First-principles data

CaSeO4 (I41/a), Ca vacancy by r2SCAN with HSE06 band edges (remark: further charges may be stable) => photoluminescence linewidth at 300 K for recombination of a conduction-band electron with the defect in charge state -1 0.75 eV
hexagonal ErRhSn (P-62m), (11-20) face, terminated by Sn over 2 Er and, on the other side, terminated by 2 Sn over 3 Rh by r2SCAN => mean surface energy γ 1.49 J/m2, mean direction-averaged surface stress (tensile positive) 1.6 N/m
MgO, point defect H(i), in the growth that favours it most by r2SCAN with HSE06 band edges => formation energy with the Fermi level at midgap 2.66 eV
monoclinic CaLa5Y6 (C2/m), (001) face, terminated by CaLa2 over 3 Y by r2SCAN => work function φ 2.70 eV